First-principles data

Formula	Symmetry	Functional	Result
melilite-type Sr2ZnGe2O7	-	r²SCAN	single-axis rms displacement u_rms (Sr, 0 K) 0.043 angstrom; single-axis rms displacement u_rms (Zn, 0 K) 0.043 angstrom; single-axis rms displacement u_rms (Ge, 0 K) 0.037 angstrom; single-axis rms displacement u_rms (O, 0 K) 0.062 angstrom
MnPS3 (manganese thiophosphate)	R-3, No. 148	r2SCAN+rVV10	single-axis rms displacement u_rms (Mn, 0 K) 0.053 angstrom; single-axis rms displacement u_rms (P, 0 K) 0.046 angstrom; single-axis rms displacement u_rms (S, 0 K) 0.054 angstrom
Fe3Al2Si4	Cmcm, No. 63	r²SCAN	single-axis rms displacement u_rms (Fe, 0 K) 0.036 angstrom; single-axis rms displacement u_rms (Al, 0 K) 0.048 angstrom; single-axis rms displacement u_rms (Si, 0 K) 0.046 angstrom
Cd4SeS3	Pmn2_1, No. 31	r2SCAN+rVV10	single-axis rms displacement u_rms (Cd, 0 K) 0.047 angstrom; single-axis rms displacement u_rms (Se, 0 K) 0.046 angstrom; single-axis rms displacement u_rms (S, 0 K) 0.054 angstrom
InGa2N3	Cmc2_1, No. 36	r²SCAN	single-axis rms displacement u_rms (In, 0 K) 0.033 angstrom; single-axis rms displacement u_rms (Ga, 0 K) 0.035 angstrom; single-axis rms displacement u_rms (N, 0 K) 0.050 angstrom
AgI (silver monoiodide)	F-43m, No. 216	r2SCAN+rVV10	single-axis rms displacement u_rms (Ag, 0 K) 0.065 angstrom; single-axis rms displacement u_rms (I, 0 K) 0.054 angstrom
CsNaGa2H8	R-3, No. 148	r²SCAN	single-axis rms displacement u_rms (Cs, 0 K) 0.055 angstrom; single-axis rms displacement u_rms (Na, 0 K) 0.084 angstrom; single-axis rms displacement u_rms (Ga, 0 K) 0.061 angstrom; single-axis rms displacement u_rms (H, 0 K) 0.172 angstrom
LiInMo3O8	P3m1, No. 156	r2SCAN+U	single-axis rms displacement u_rms (Li, 0 K) 0.077 angstrom; single-axis rms displacement u_rms (In, 0 K) 0.031 angstrom; single-axis rms displacement u_rms (Mo, 0 K) 0.029 angstrom; single-axis rms displacement u_rms (O, 0 K) 0.051 angstrom
CoGeRuO6	P-31c, No. 163	r2SCAN+U	single-axis rms displacement u_rms (Co, 0 K) 0.040 angstrom; single-axis rms displacement u_rms (Ge, 0 K) 0.036 angstrom; single-axis rms displacement u_rms (Ru, 0 K) 0.031 angstrom; single-axis rms displacement u_rms (O, 0 K) 0.052 angstrom
Ba3Sc2O6	I4/mmm, No. 139	r²SCAN	single-axis rms displacement u_rms (Ba, 0 K) 0.036 angstrom; single-axis rms displacement u_rms (Sc, 0 K) 0.040 angstrom; single-axis rms displacement u_rms (O, 0 K) 0.064 angstrom
InTaO4 (indium orthotantalate)	C2/m, No. 12	r²SCAN	single-axis rms displacement u_rms (In, 0 K) 0.033 angstrom; single-axis rms displacement u_rms (Ta, 0 K) 0.027 angstrom; single-axis rms displacement u_rms (O, 0 K) 0.058 angstrom
Ag6PtF12	R-3, No. 148	r²SCAN	single-axis rms displacement u_rms (Ag, 0 K) 0.047 angstrom; single-axis rms displacement u_rms (Pt, 0 K) 0.034 angstrom; single-axis rms displacement u_rms (F, 0 K) 0.075 angstrom
ScTiSbO6	P-31c	r²SCAN	single-axis rms displacement u_rms (Sc, 0 K) 0.043 angstrom; single-axis rms displacement u_rms (Ti, 0 K) 0.040 angstrom; single-axis rms displacement u_rms (Sb, 0 K) 0.030 angstrom; single-axis rms displacement u_rms (O, 0 K) 0.053 angstrom
C7H3N2NaO6	P3_121, No. 152	r2SCAN+rVV10	single-axis rms displacement u_rms (Na, 0 K) 0.066 angstrom; single-axis rms displacement u_rms (C, 0 K) 0.062 angstrom; single-axis rms displacement u_rms (O, 0 K) 0.080 angstrom; single-axis rms displacement u_rms (N, 0 K) 0.065 angstrom; single-axis rms displacement u_rms (H, 0 K) 0.137 angstrom
Eu3As2S8	R-3c, No. 167	r2SCAN+rVV10	single-axis rms displacement u_rms (Eu, 0 K) 0.043 angstrom; single-axis rms displacement u_rms (As, 0 K) 0.044 angstrom; single-axis rms displacement u_rms (S, 0 K) 0.059 angstrom
wakefieldite (yttrium vanadate)	-	r²SCAN	single-axis rms displacement u_rms (Y, 0 K) 0.035 angstrom; single-axis rms displacement u_rms (V, 0 K) 0.037 angstrom; single-axis rms displacement u_rms (O, 0 K) 0.061 angstrom
Cu4O(PO4)2	Pnma	r²SCAN	single-axis rms displacement u_rms (Cu, 0 K) 0.044 angstrom; single-axis rms displacement u_rms (P, 0 K) 0.040 angstrom; single-axis rms displacement u_rms (O, 0 K) 0.058 angstrom
Ba4Mn3ScO12	R-3m, No. 166	r2SCAN+U	single-axis rms displacement u_rms (Ba, 0 K) 0.037 angstrom; single-axis rms displacement u_rms (Mn, 0 K) 0.036 angstrom; single-axis rms displacement u_rms (Sc, 0 K) 0.042 angstrom; single-axis rms displacement u_rms (O, 0 K) 0.058 angstrom
CeB2C	R-3m, No. 166	r²SCAN	single-axis rms displacement u_rms (Ce, 0 K) 0.031 angstrom; single-axis rms displacement u_rms (B, 0 K) 0.057 angstrom; single-axis rms displacement u_rms (C, 0 K) 0.055 angstrom
La2YInO6	P2_1/c, No. 14	r²SCAN	single-axis rms displacement u_rms (La, 0 K) 0.035 angstrom; single-axis rms displacement u_rms (Y, 0 K) 0.034 angstrom; single-axis rms displacement u_rms (In, 0 K) 0.032 angstrom; single-axis rms displacement u_rms (O, 0 K) 0.061 angstrom
Ca5MgSe6	C2/m, No. 12	r2SCAN+rVV10	single-axis rms displacement u_rms (Ca, 0 K) 0.051 angstrom; single-axis rms displacement u_rms (Mg, 0 K) 0.067 angstrom; single-axis rms displacement u_rms (Se, 0 K) 0.043 angstrom
AgCdGaTe3	Cm, No. 8	r2SCAN+rVV10	single-axis rms displacement u_rms (Ag, 0 K) 0.054 angstrom; single-axis rms displacement u_rms (Cd, 0 K) 0.049 angstrom; single-axis rms displacement u_rms (Ga, 0 K) 0.048 angstrom; single-axis rms displacement u_rms (Te, 0 K) 0.043 angstrom
Ni5Al3	Cmmm	r²SCAN	single-axis rms displacement u_rms (Ni, 0 K) 0.040 angstrom; single-axis rms displacement u_rms (Al, 0 K) 0.047 angstrom
Th2Pd2In	P4/mbm, No. 127	r²SCAN	single-axis rms displacement u_rms (Th, 0 K) 0.032 angstrom; single-axis rms displacement u_rms (Pd, 0 K) 0.042 angstrom; single-axis rms displacement u_rms (In, 0 K) 0.042 angstrom